Computed values

Task: estimate the RPBE result for an ordered alloy with Pd substituting for 1 of 16 Mo atoms in Mo [Im-3m] (Mo15Pd (Pm-3m), neutral cell, [100] uniaxial tension with lateral and shear stresses relaxed).
Answer: σ_true at 12.5% tensile strain 19.8 GPa and σ_true at 15% tensile strain 18.5 GPa

Task: estimate the r2SCAN result for HfSi2 [Cmcm] (C49 structure, axes c < a < b, in tension along [001], other stresses relaxed) (remark: past the first instability in r2SCAN).
Answer: σ_true at 26.2% tensile strain 28.1 GPa

Task: estimate the RPBE result for PtAl2 [Fm-3m] (CaF2-type, tensile loading along [111] at a fixed hydrostatic tensile stress of 2 GPa, remaining stresses relaxed, σ and ε referenced to the hydrostatic state).
Answer: σ_true at 1% tensile strain 1.15 GPa, σ_true at 2.5% tensile strain 2.70 GPa, σ_true at 5% tensile strain 5.23 GPa, σ_true at 7.5% tensile strain 7.45 GPa, σ_true at 10% tensile strain 9.29 GPa and σ_true at 12.5% tensile strain 10.6 GPa

Task: estimate the r2SCAN result for TiSi2 [Cmcm] (C49, axes ordered a < c < b, [001] uniaxial tension, transverse and shear stresses relaxed).
Answer: σ_true at 1% tensile strain 2.79 GPa, σ_true at 2.5% tensile strain 6.85 GPa, σ_true at 5% tensile strain 13.1 GPa, σ_true at 7.5% tensile strain 18.4 GPa, σ_true at 10% tensile strain 21.6 GPa and σ_true at 12.5% tensile strain 24.3 GPa

Q: What does RPBE give for CdSe [P6_3mc] (wurtzite phase, under uniaxial tensile stress in the [10-10] direction)?
A: The σ_true at 1% tensile strain is 0.40 GPa, the σ_true at 2.5% tensile strain is 1.02 GPa, the σ_true at 5% tensile strain is 2.05 GPa, the σ_true at 7.5% tensile strain is 3.03 GPa, the σ_true at 10% tensile strain is 3.90 GPa and the σ_true at 12.5% tensile strain is 4.59 GPa.

Q: What does PBEsol give for Ni [Fm-3m] (under [111] uniaxial tensile stress) (remark: past the first instability in PBEsol)?
A: The σ_true at 15% tensile strain is 34.3 GPa, the σ_true at 17.5% tensile strain is 36.4 GPa, the σ_true at 20% tensile strain is 37.8 GPa, the σ_true at 22.5% tensile strain is 38.7 GPa, the σ_true at 25% tensile strain is 38.9 GPa and the σ_true at 27.5% tensile strain is 38.6 GPa.

Task: estimate the r²SCAN+rVV10 result for HfS2 [P-3m1] (1T phase, [0001] uniaxial tensile loading, remaining stresses relaxed to zero).
Answer: σ_true at 1% tensile strain 0.34 GPa, σ_true at 2.5% tensile strain 0.74 GPa, σ_true at 5% tensile strain 1.18 GPa, σ_true at 7.5% tensile strain 1.38 GPa, σ_true at 8.8% tensile strain 1.47 GPa and σ_true at 10% tensile strain 1.49 GPa

Task: estimate the RPBE result for Rh2Si [Pnma] (Co2Si prototype, b < a < c setting, [100] tensile loading, other stresses relaxed to zero).
Answer: σ_true at 1% tensile strain 0.82 GPa, σ_true at 2.5% tensile strain 1.91 GPa, σ_true at 5% tensile strain 3.35 GPa, σ_true at 7.5% tensile strain 4.59 GPa, σ_true at 10% tensile strain 6.00 GPa and σ_true at 12.5% tensile strain 7.66 GPa

Task: estimate the r2SCAN result for Pt [Fm-3m] (under [100] uniaxial tensile stress) (remark: a lower, probably false magnetic state was set aside; sensitive to the electronic smearing; past the first instability in r2SCAN).
Answer: σ_true at 7.5% tensile strain 10.2 GPa, σ_true at 10% tensile strain 13.6 GPa, σ_true at 12.5% tensile strain 17.3 GPa, σ_true at 15% tensile strain 20.9 GPa, σ_true at 17.5% tensile strain 23.9 GPa and σ_true at 20% tensile strain 26.0 GPa

Q: What does RPBE give for LiF [Fm-3m] (in tension along [100], other stresses relaxed) (remark: past the first instability in r2SCAN)?
A: The σ_true at 10% tensile strain is 3.17 GPa, the σ_true at 10.6% tensile strain is 3.23 GPa, the σ_true at 11.2% tensile strain is 3.27 GPa, the σ_true at 11.9% tensile strain is 3.31 GPa, the σ_true at 12.5% tensile strain is 3.35 GPa and the σ_true at 13.8% tensile strain is 3.38 GPa.

Task: estimate the RPBE result for Mo2C [Pbcn] (uniaxial tension along [001] in the ζ-Fe2N-type cell (a < c < b), remaining stress components fully relaxed) (remark: past the first instability in r2SCAN).
Answer: σ_true at 15% tensile strain 33.1 GPa, σ_true at 17.5% tensile strain 34.3 GPa, σ_true at 20% tensile strain 34.8 GPa, σ_true at 22.5% tensile strain 34.9 GPa, σ_true at 25% tensile strain 34.4 GPa and σ_true at 27.5% tensile strain 33.1 GPa

Q: What does RPBE give for NbAl3 [I4/mmm] (D022 structure, in uniaxial strain normal to (110), lateral lattice held)?
A: The σ_true at 1.2% tensile strain is 3.35 GPa, the σ_true at 3% tensile strain is 7.72 GPa, the σ_true at 6% tensile strain is 13.5 GPa, the σ_true at 9% tensile strain is 17.7 GPa, the σ_true at 12% tensile strain is 20.7 GPa and the σ_true at 15% tensile strain is 22.7 GPa.

Q: What does PBEsol give for CdS [F-43m] (under [110] uniaxial tensile stress)?
A: The σ_true at 15% tensile strain is 5.78 GPa, the σ_true at 17.5% tensile strain is 5.97 GPa, the σ_true at 20% tensile strain is 5.89 GPa and the σ_true at 22.5% tensile strain is 4.81 GPa.

Task: estimate the PBEsol result for an ordered alloy with Mn on 1 of 16 Cu sites in Cu [Fm-3m] (neutral Cu15Mn cell of symmetry Im-3m, in tension along [110], other stresses relaxed).
Answer: σ_true at 8.8% tensile strain 5.15 GPa and σ_true at 10% tensile strain 4.56 GPa

Q: What does r2SCAN give for GaSb [F-43m] (one-dimensional strain normal to (110), laterally clamped)?
A: The σ_true at 1.2% tensile strain is 1.21 GPa, the σ_true at 3% tensile strain is 2.85 GPa, the σ_true at 6% tensile strain is 5.20 GPa, the σ_true at 9% tensile strain is 7.07 GPa, the σ_true at 12% tensile strain is 8.51 GPa and the σ_true at 15% tensile strain is 9.56 GPa.

Q: What does r2SCAN give for V2AlC [P6_3/mmc] (MAX-phase structure under uniaxial tensile stress along [10-10], lateral and shear stresses relaxed to zero)?
A: The σ_true at 1% tensile strain is 3.06 GPa, the σ_true at 2.5% tensile strain is 7.42 GPa, the σ_true at 5% tensile strain is 13.9 GPa, the σ_true at 7.5% tensile strain is 19.4 GPa, the σ_true at 10% tensile strain is 23.5 GPa and the σ_true at 12.5% tensile strain is 26.3 GPa.

Task: estimate the PBEsol result for RhSi [P213] (B20 structure, in tension along [110], other stresses relaxed).
Answer: σ_true at 12.5% tensile strain 17.5 GPa, σ_true at 12.8% tensile strain 17.0 GPa, σ_true at 13.1% tensile strain 16.3 GPa and σ_true at 13.8% tensile strain 13.8 GPa

Task: estimate the r²SCAN+rVV10 result for ZrS2 [P-3m1] (1T phase, [0001] uniaxial tensile loading, remaining stresses relaxed to zero).
Answer: σ_true at 1% tensile strain 0.33 GPa, σ_true at 2.5% tensile strain 0.73 GPa, σ_true at 5% tensile strain 1.16 GPa, σ_true at 7.5% tensile strain 1.41 GPa, σ_true at 8.8% tensile strain 1.46 GPa and σ_true at 10% tensile strain 1.48 GPa

Q: What does PBEsol give for Ge [P63/mmc] (hexagonal-diamond structure, in tension along [10-10], other stresses relaxed)?
A: The σ_true at 1% tensile strain is 1.23 GPa, the σ_true at 2.5% tensile strain is 3.02 GPa, the σ_true at 5% tensile strain is 5.76 GPa, the σ_true at 7.5% tensile strain is 8.10 GPa, the σ_true at 10% tensile strain is 9.82 GPa and the σ_true at 12.5% tensile strain is 11.1 GPa.